DFT-PBEsol run on monoclinic carborundum in Cm, no. 8, +1.6% uniaxial strain along [010], other dimensions held finished: density of states within about 0.2 eV of the Fermi energy = 0.208 states/eV per atom, strain energy E_s = 1.866 meV/atom, σ_uniaxial (tensile > 0) = 4.356 GPa
DFT-PBEsol run on tetragonal HfTaSi2 in P4/mmm, no. 123 finished: density of states within about 0.2 eV of the Fermi energy = 0.526 states/eV per atom, mean magnitude of the group velocity on the Fermi surface = 4.854 10⁵ m/s, Hill-averaged shear modulus G_H = 59.66 GPa, modulus of elasticity (Hill average) = 157.8 GPa, elastic stiffness c11 = 225.6 GPa, elastic stiffness c12 = 176.2 GPa
DFT-PBE run on tetragonal WTaO4 in I-4m2, no. 119, at 12 GPa, started as I-4m2 finished: density of states within about 0.2 eV of the Fermi energy = 0.207 states/eV per atom
PBE+U run on hexagonal Ba2Sr2Co3F14 in P-62m, no. 189 finished: mean atomic volume = 15.1 Å³ per atom
vdW-DF-cx run on tetragonal iron trigallide in P4_2/mnm, no. 136, on the lattice of OsGa3 finished: computed energy band gap = 0.54 eV
DFT-PBE run on tetragonal lanthanum orthoniobate in I4_1/a, no. 88, at 3 GPa finished: ΔV/V = -2.619 %
DFT-PBEsol run on vanadium(IV) telluride, nanosheet (remark: doubtful) finished: b lattice parameter = 6.099 Å
r2SCAN+rVV10 run on Co2Si in Pnma, spins ferromagnetic (remark: doubtful: it includes the strain energy of another functional's geometry) finished: ΔH_f = -0.36 eV atom⁻¹; vs experimental value: Co2Si (Pnma): formation enthalpy = -28 kcal/mol (298 K)